Computed values

compound	case	method	sum of Al atomic spin populations [electrons]	sum of B atomic spin populations [electrons]	sum of N atomic spin populations [electrons]
AlN	N–B complex (Nᵢ–B_Al), charge state +2, total spin 1/2, point group approx. Cs	hybrid DFT (HSE06)	0.09	-0.01	0.92